1. MgZr3Zn4 [Im-3m]: r2SCAN meta-GGA density 6.38 g/cm³, energy above competing phases 63 meV/atom, cohesive energy 3.32 eV/atom, states at Fermi level 0.81 per eV per atom
2. KLi2BO3 [Pnma]: r2SCAN meta-GGA formation energy -2.33 eV per atom
3. Ce2Mn2Co15 [R-3m], (10-11) surface: r2SCAN meta-GGA adsorption energy of F by r2SCAN -2.026 eV
4. Ba3YB9O18 [P63/m]: r2SCAN meta-GGA bulk modulus 58 GPa
5. Mn2FeB2 [P4/mbm]: r2SCAN meta-GGA net magnetic moment 1.31 μB per atom
6. monoclinic ThC2, (10-1) surface: r2SCAN meta-GGA surface energy 1.03 J/m²
7. PdVTe5 [Cmcm], treated as non-magnetic: r2SCAN+rVV10 density 7.06 g/cm³, cohesive energy 3.42 eV/atom, states at Fermi level 0.261 per eV per atom
8. ordered Mg0.25Hg0.25Zn0.5Se [I-4], (001) surface: r2SCAN+rVV10 semilocal ionisation energy 5.79 eV, semilocal electron affinity 4.33 eV
9. Ba8V2ON8 [P-1], no spin: r2SCAN+rVV10 calculated band gap 1.74 eV
10. KAsO3 [P-1]: r2SCAN meta-GGA formation energy -1.66 eV per atom
11. Cu2CdSiTe3Se [Cm], (11-2) surface: r2SCAN+rVV10 surface energy 0.53 J/m²
12. SbSiTe3 [R-3], neutral tellurium vacancy (V_Te), Te-rich conditions: r2SCAN meta-GGA formation energy 1.59 eV